Calculated properties

[r2SCAN] orthorhombic IrNb (Pmma): density = 14.92 g/cm^3, decomposition energy (negative if stable) = 8 meV/atom, atomisation energy per atom = 7.36 eV atom⁻¹, electronic DOS g(EF) = 0.77 per eV per atom [observed: IrNb (L1_0, P4/mmm): density 15.2 g/cm³]
[r²SCAN+U] triclinic Mo₁₅Ca₈O₃₂Se (P1): density = 5.16 g/cm^3, decomposition energy (negative if stable) = 102 meV/atom
[r²SCAN+rVV10] hexagonal MnNa₆Te₄ (P6₃mc): density = 3.54 g/cm^3, decomposition energy (negative if stable) = 6 meV/atom, atomisation energy per atom = 2.86 eV atom⁻¹
[r2SCAN] orthorhombic Rh₂Mn₄As₃ (Amm2): density = 7.89 g/cm^3, decomposition energy (negative if stable) = 10 meV/atom, atomisation energy per atom = 4.07 eV atom⁻¹, electronic DOS g(EF) = 0.38 per eV per atom
[r²SCAN+rVV10] tetragonal MgSr₃Se₄ (P4/mmm): density = 4.43 g/cm^3, decomposition energy (negative if stable) = 88 meV/atom, atomisation energy per atom = 4.38 eV atom⁻¹
[r²SCAN+rVV10] Y2O2Te (I4/mmm): density = 5.90 g/cm^3, decomposition energy (negative if stable) = -123 meV/atom, atomisation energy per atom = 6.66 eV atom⁻¹
[r2SCAN] triclinic Mo₆LaSe₄S₄ (P1): density = 6.38 g/cm^3, decomposition energy (negative if stable) = 6 meV/atom, atomisation energy per atom = 4.99 eV atom⁻¹, electronic DOS g(EF) = 0.52 per eV per atom
[r2SCAN] spinel ZnGa2O4 (Fd-3m): density = 6.15 g/cm^3, decomposition energy (negative if stable) = -56 meV/atom, atomisation energy per atom = 4.62 eV atom⁻¹ [observed: density 6.1544 g/cm³]
[r2SCAN] Heusler AlHfPd₂: density = 10.67 g/cm^3, decomposition energy (negative if stable) = -2 meV/atom, atomisation energy per atom = 5.37 eV atom⁻¹, electronic DOS g(EF) = 0.55 per eV per atom
[r2SCAN] tetragonal BaZrO₃ (BZO) (I4/mcm): density = 6.18 g/cm^3, decomposition energy (negative if stable) = -52 meV/atom, atomisation energy per atom = 6.85 eV atom⁻¹ [observed: BaZrO3 (perovskite type, Pm-3m): density 6.232 g/cm³ (X-ray cell volume)]
[r2SCAN] orthorhombic AuCu (Imma): density = 14.87 g/cm^3, decomposition energy (negative if stable) = -4 meV/atom, atomisation energy per atom = 3.71 eV atom⁻¹, electronic DOS g(EF) = 0.26 per eV per atom [observed: AuCu (tetra-auricupride, P4/mmm): density 15.03 g/cm³]
[r2SCAN] TlCu3Te3 (R-3): density = 6.97 g/cm^3, decomposition energy (negative if stable) = 31 meV/atom, atomisation energy per atom = 3.08 eV atom⁻¹, electronic DOS g(EF) = 0.67 per eV per atom
[r²SCAN+U] triclinic Ti₅FeDyCa₅Si₆O₃₀ (P1): density = 3.93 g/cm^3, decomposition energy (negative if stable) = 6 meV/atom
[r2SCAN] monoclinic K₄As₂Se₅ (P2₁/c): density = 3.22 g/cm^3, decomposition energy (negative if stable) = -11 meV/atom, atomisation energy per atom = 2.94 eV atom⁻¹
[r²SCAN+rVV10] orthorhombic BaCsI₃ (Cmcm): density = 4.27 g/cm^3, decomposition energy (negative if stable) = 48 meV/atom, atomisation energy per atom = 3.42 eV atom⁻¹ [observed: BaCsI3 (phase not stated): density 4.8 g/cm³ (single crystal, Eu-doped)]
[r²SCAN+rVV10] trigonal La₄Te₂Br₃ (P-3m1): density = 5.89 g/cm^3, decomposition energy (negative if stable) = 57 meV/atom, atomisation energy per atom = 4.74 eV atom⁻¹, electronic DOS g(EF) = 0.57 per eV per atom
[r2SCAN] La2Zn5Al (Cmcm): density = 6.25 g/cm^3, decomposition energy (negative if stable) = 23 meV/atom, atomisation energy per atom = 2.75 eV atom⁻¹, electronic DOS g(EF) = 0.54 per eV per atom
[r2SCAN] orthorhombic Sn₄Ba₄O₁₁ (Amm2): density = 6.88 g/cm^3, decomposition energy (negative if stable) = 60 meV/atom, atomisation energy per atom = 5.10 eV atom⁻¹
[r2SCAN] rhombohedral Cr₃InMg₂S₈ (R-3m): density = 3.46 g/cm^3, decomposition energy (negative if stable) = 18 meV/atom, atomisation energy per atom = 4.02 eV atom⁻¹
[r²SCAN+rVV10] TiTa6Re5 (Cmmm): density = 17.69 g/cm^3, decomposition energy (negative if stable) = 27 meV/atom, atomisation energy per atom = 8.35 eV atom⁻¹, electronic DOS g(EF) = 0.44 per eV per atom
[r2SCAN] cubic CdHf₃N (Pm-3m): density = 12.61 g/cm^3, decomposition energy (negative if stable) = 86 meV/atom, atomisation energy per atom = 5.76 eV atom⁻¹, electronic DOS g(EF) = 0.48 per eV per atom
[r²SCAN+rVV10] PbCdTe2 (R-3m): density = 7.76 g/cm^3, decomposition energy (negative if stable) = 63 meV/atom, atomisation energy per atom = 2.80 eV atom⁻¹
[HSE06] triclinic Al₈Mg₈O₇N₈S (P1): density = 3.00 g/cm^3, decomposition energy (negative if stable) = 118 meV/atom
[r²SCAN+rVV10] monoclinic BeHg₂Te₃ (Cc): density = 7.35 g/cm^3, decomposition energy (negative if stable) = 17 meV/atom, atomisation energy per atom = 2.39 eV atom⁻¹